crystal & space group & theory & result \\
\hline
Ti$_2$NiIrCu$_2$Ga$_2$ & P-4m2, tetragonal & DFT-r2SCAN & electrons per atom (filled shells, Cu 3d) 9.7; band centre from the Fermi level (filled shells, Cu 3d) -3.57 eV; electrons per atom (filled shells, Ga 4s) 1.2; band centre from the Fermi level (filled shells, Ga 4s) -7.63 eV; electrons per atom (filled shells, Ga 4p) 2.8; band centre from the Fermi level (filled shells, Ga 4p) -3.71 eV \\
cesium lead manganese chloride CsPb$_2$MnCl$_8$ & P-1, triclinic & DFT-HSE06 & sizes of the largest moments within atomic spheres (Mn) 3.73 μB \\